compound & space group & case & functional & remark & result \\
\hline
Ag1 In5 Ni2 Pd2 & P3m1, no. 156 & - & DFT (PBEsol) & - & DOS near EF (about ±0.4 eV) 0.429 states/eV per atom \\
CaAuInGa & C2/m & (110) surface, 8.2 Å film & r2SCAN meta-GGA & - & γ_surf 0.9 J m⁻² \\
Hf1 Mg1 Ni4 & F4̄3m, no. 216 & neutral vacant hafnium site, 24-atom cell, from the pure elements & TPSS & doubtful: it includes the strain energy of another functional's geometry & E_form 3.3 eV \\
Hf1 N4 Ti5 V2 & Pm, no. 6 & neutral vacant titanium site (site 3 of 5), 36-atom cell, from the pure elements & r²SCAN+SOC & - & E_form 3.8 eV \\